Task: estimate the r2SCAN result for Pd5Pt (P-62m).
Answer: elastic stiffness constant C$_{33}$ 284.2 GPa, elastic stiffness constant C$_{44}$ 26.40 GPa, Poisson's ratio (Voigt–Reuss–Hill average) 0.415, longitudinal acoustic velocity (polycrystalline average) 4.268 km/s, polycrystalline transverse sound velocity 1.628 km/s and Debye temperature from elastic wave velocities 222.7 K

Task: estimate the r2SCAN result for CdS (R3m).
Answer: elastic stiffness constant C$_{33}$ 93.50 GPa, elastic stiffness constant C$_{44}$ 14.74 GPa, Poisson's ratio (Voigt–Reuss–Hill average) 0.372, longitudinal acoustic velocity (polycrystalline average) 4.193 km/s, polycrystalline transverse sound velocity 1.895 km/s and Debye temperature from elastic wave velocities 216.4 K
As measured, CdS (P63mc) has a longitudinal speed of sound of 4.47 km/s, a transverse speed of sound of 1.76 km/s and a Debye temperature of 210 K (300 K). As measured, CdS (hexagonal, P63mc) has a Poisson's ratio of 0.38 (293 K, polycrystal average from single-crystal data).

Task: estimate the r2SCAN result for Mg$_6$SnAl (#123).
Answer: elastic stiffness constant C$_{33}$ 88.96 GPa, Poisson's ratio (Voigt–Reuss–Hill average) 0.272, longitudinal acoustic velocity (polycrystalline average) 5.438 km/s, polycrystalline transverse sound velocity 3.042 km/s and Debye temperature from elastic wave velocities 363.6 K

Task: estimate the PBEsol result for HfSe (P63/mmc).
Answer: elastic stiffness constant C$_{33}$ 269.6 GPa, elastic stiffness constant C$_{44}$ 150.7 GPa, Poisson's ratio (Voigt–Reuss–Hill average) 0.229, longitudinal acoustic velocity (polycrystalline average) 4.798 km/s, polycrystalline transverse sound velocity 2.843 km/s and Debye temperature from elastic wave velocities 353.7 K

Q: What does PBEsol give for Li2MnCl4 (I-4)?
A: The elastic stiffness constant C$_{33}$ is 20.97 GPa, the elastic stiffness constant C$_{44}$ is 8.42 GPa and the Poisson's ratio (Voigt–Reuss–Hill average) is 0.375.

Q: What does PBEsol give for TiNiCuAl (#164)?
A: The elastic stiffness constant C$_{33}$ is 288.8 GPa, the elastic stiffness constant C$_{44}$ is 60.49 GPa, the Poisson's ratio (Voigt–Reuss–Hill average) is 0.285, the longitudinal acoustic velocity (polycrystalline average) is 6.505 km/s, the polycrystalline transverse sound velocity is 3.567 km/s and the Debye temperature from elastic wave velocities is 499.5 K.

Task: estimate the r2SCAN result for MgTi$_2$B$_6$ (#191).
Answer: elastic stiffness constant C$_{33}$ 421.7 GPa, elastic stiffness constant C$_{44}$ 190.9 GPa, Poisson's ratio (Voigt–Reuss–Hill average) 0.126, longitudinal acoustic velocity (polycrystalline average) 11.54 km/s, polycrystalline transverse sound velocity 7.546 km/s and Debye temperature from elastic wave velocities 1193 K

Q: What does HSE06 give for MgPd$_6$In (#123) (remark: doubtful: the k-mesh, or the interpolation on it, may be too coarse)?
A: The elastic stiffness constant C$_{33}$ is 155.2 GPa and the elastic stiffness constant C$_{44}$ is 59.77 GPa.